First-principles data

Compound  Theory  Remark  SD over sites of the filled KS level of H, q = -1 [eV]
H interstitial in amorphous Sn-Zn-O (Sn:Zn = 1:1)  DD-PBE0  a learned potential made the glass; leaves out levels buried in the valence band  0.20